Computed values

Compound; Space group; System; Theory; Remark; Result
rhombohedral Bi2Se3; -; Li incorporated on the Bi sublattice; r2SCAN+rVV10; -; Bader charge of the Li atom (defect charge -2) 0.90 e
AlSb; F-43m, #216; Li interstitial; r2SCAN+rVV10; -; Bader charge of the Li atom (defect charge +1) 0.87 e
ordered In0.25Al0.75P; P-43m, #215; Li incorporated on the In sublattice, chemically ordered alloy; r²SCAN; this charge state isn't settled; Bader charge of the Li atom (defect charge 0) 0.86 e